Simulation summary

| Formula | Symmetry | System | Functional | Result |
|---|---|---|---|---|
| TiP-type ZrAs | - | neutral boron in an interstitial position (B_i), 32 atoms/cell | LDA | electronic density of states near the Fermi level (within about 0.4 eV) 0.433 states/eV per atom |
| cubic Ru1 Si2 | Fm-3m, no. 225 | - | r2SCAN | electronic density of states near the Fermi level (within about 0.4 eV) 0.593 states/eV per atom |
| tetragonal Al2 Ni1 Pt1 | I4/mmm, no. 139 | palladium substituting for platinum (PdPt), 1/8 substitution | PBEsol | electronic density of states near the Fermi level (within about 0.4 eV) 0.410 states/eV per atom |
| PdSe2 | Pa-3 | P substituting for Se, 1 in 16 | PBE | electronic density of states near the Fermi level (within about 0.4 eV) 0.571 states/eV per atom |
| hexagonal Co1 Rh1 | P-6m2, no. 187 | nickel substituting for cobalt (NiCo), biaxial ε∥ = +2% on (0001), 12.5% Ni | r2SCAN | electronic density of states near the Fermi level (within about 0.4 eV) 0.828 states/eV per atom; spin polarisation near the Fermi level -43.85 %; net μ_spin per cell 20.93 μB; largest on-site spin moment 2.202 μB |
| 1T-PtSe2 | P-3m1, no. 164 | - | PBE+D3(BJ) | electronic density of states near the Fermi level (within about 0.4 eV) 0.263 states/eV per atom |
| tetragonal C1 Si3 | P-4m2, no. 115 | at a (001) biaxial strain of +1.2% | AM05 | electronic density of states near the Fermi level (within about 0.4 eV) 0.141 states/eV per atom |
| Fe2P-type Pt2Ge | P-62m, no. 189 | - | PBEsol | electronic density of states near the Fermi level (within about 0.4 eV) 0.232 states/eV per atom |
| cubic Mg | Fm-3m, no. 225 | gold on a lattice site (AuMg), 1/27 substitution | r2SCAN | electronic density of states near the Fermi level (within about 0.4 eV) 0.430 states/eV per atom |
| trigonal C1 Mo2 N2 Nb1 | P3m1, no. 156 | neutral interstitial nitrogen (N_i), 24 atoms/cell | LDA | electronic density of states near the Fermi level (within about 0.4 eV) 0.319 states/eV per atom |
| cubic B6 Y1 | Pm-3m, no. 221 | neutral boron monovacancy (VB), 28 atoms/cell | PBE | electronic density of states near the Fermi level (within about 0.4 eV) 0.154 states/eV per atom |
| δ′-Ti2N | I41/amd | C substituting for N, 25% C | PBEsol | electronic density of states near the Fermi level (within about 0.4 eV) 0.508 states/eV per atom |